First-principles data

With LDA, we obtain for HfMg4Sc6Zr (#139) an E_form of -0.03 eV/atom.

Calculations on Ca2H3Br (P-3m1) with MACE-MPA-0 (machine-learned potential) yield an E_form of -1.03 eV/atom.

Calculations on a neutral aluminum-on-calcium antisite in Al3AuCa3Ge2 (#157) (27-atom cell) with r2SCAN yield a density of states N(E) averaged over approximately E_F ± 0.4 eV of 0.226 states/eV per atom.

Calculations on a gallium-for-silicon substitution (6-fold site) in Ni6Si4Zr (#187) (1 in 12) with HISS yield a density of states N(E) averaged over approximately E_F ± 0.4 eV of 0.342 states/eV per atom.

Calculations on a cadmium-for-indium substitution (site 2 of 2) in Cl6In2KY (#146) (1 in 6) with r²SCAN+rVV10 (remark: doubtful: it relaxed to a cell whose proportions differ from the given one's by over 8%) yield a net spin magnetisation per cell of 1 Bohr magnetons and a largest local magnetic moment (spin contribution) of 0.471 Bohr magnetons.

With PBEsol, we obtain for a (11-20)-oriented slab of Ag2AlBa (about 11 Å thick (on the ordered crystal's own axes), with Au for the outermost Ag) a work function of 3.34 eV.

Calculations on AgCoLa2 (#11) with r2SCAN yield an E_form of -0.10 eV/atom.

Calculations on a (101) slab of In3LaSc2 (#123) (10.3 Å film) with HSE06 yield a density of states N(E) averaged over approximately E_F ± 0.2 eV of 0.513 states/eV per atom.